Task: estimate the transition-state theory on r²SCAN+rVV10 result for the reaction Ru(tmm)(CO)3 → C7H5O3Ru* + H* (by C-H scission; Ru(tmm)(CO)3 = tricarbonyl(trimethylenemethane)ruthenium) at a full inhibitor layer of aniline (bound by aniline → aniline*; 1.3 per nm²), less one molecule per cell, on clean (111) surface of iridium (1.59 nm² periodic slab, gas held at 10 Pa) (remark: not checked against measurements; with estimated vibrations).
Answer: activation energy for reaction out of the adsorbed state from the Arrhenius equation at 250 °C 0.06 eV, log₁₀ of the Arrhenius prefactor for the surface reaction starting from the adsorbed state, in s⁻¹, at 250 °C 13.1, log10 of the surface reaction rate constant relative to the adsorbed state, k in s⁻¹, T = 250 °C 12.5, log10 of the reverse rate constant in s⁻¹ at 250 °C 9.2 and lg of the reactive collision probability at the surface at 250 °C 0.0

Task: estimate the transition-state theory on r²SCAN+rVV10 result for the reaction [C4H9S]* + Ru(chd)(CO)3 → [C4H9S]Ru(chd)(CO)2* + CO (Ru(chd)(CO)3 = tricarbonyl(1,3-cyclohexadiene)ruthenium) at a full inhibitor layer of butanethiol (bound by BuSH → C4H9S* + ½ H2; 6.1 per nm²), less one molecule per cell, on clean (111) surface of copper (1.48 nm² periodic slab, gas held at 10 Pa) (remark: not checked against measurements; from a constrained structure, not a true saddle; with estimated vibrations).
Answer: activation energy for reaction out of the adsorbed state from the Arrhenius equation at 250 °C 3.11 eV, log₁₀ of the Arrhenius prefactor for the surface reaction starting from the adsorbed state, in s⁻¹, at 250 °C 12.5, log10 of the surface reaction rate constant relative to the adsorbed state, k in s⁻¹, T = 250 °C -17.4 and lg of the reactive collision probability at the surface at 250 °C -30.8

Q: What does transition-state theory on rev-vdW-DF2//r²SCAN+rVV10 give for the reaction F* + Hf(MeCp)2Me(OMe) → OMe* + Hf(MeCp)2MeF (Hf(MeCp)2Me(OMe) = methoxo(methyl)bis(methylcyclopentadienyl)hafnium) on amorphous HfO2 surface with 6.7 F atoms per nm² (1.19 nm² periodic slab, gas held at 10 Pa) (remark: this method missed its lab check on sticking probabilities; one patch of a glass that a learned potential made; the saddle may be that of another motion; the slab has a lower form)?
A: The activation energy for reaction out of the adsorbed state from the Arrhenius equation at 250 °C is 0.78 eV, the log10 of the surface reaction rate constant relative to the adsorbed state, k in s⁻¹, T = 250 °C is 4.8, the log10 of the reverse rate constant in s⁻¹ at 250 °C is 8.4 and the lg of the reactive collision probability at the surface at 250 °C is -1.8.

Q: What does transition-state theory on r²SCAN+rVV10 give for the reaction ZrCp(NMe2)3 → C11H22N3Zr* + H* (by C-H scission; ZrCp(NMe2)3 = (cyclopentadienyl)tris(dimethylamido)zirconium) at a full inhibitor layer of (dimethylamino)trimethylsilane (bound by SiMe3(NMe2) → SiC5H14N* + ½ H2; 2.0 per nm²), less one molecule per cell, on clean (110) surface of tungsten (1.48 nm² periodic slab, gas held at 10 Pa) (remark: not checked against measurements; an unconfirmed saddle; with estimated vibrations)?
A: The activation energy for reaction out of the adsorbed state from the Arrhenius equation at 250 °C is 0.29 eV, the log₁₀ of the Arrhenius prefactor for the surface reaction starting from the adsorbed state, in s⁻¹, at 250 °C is 13.1, the log10 of the surface reaction rate constant relative to the adsorbed state, k in s⁻¹, T = 250 °C is 10.3, the log10 of the reverse rate constant in s⁻¹ at 250 °C is 5.5 and the lg of the reactive collision probability at the surface at 250 °C is 0.0.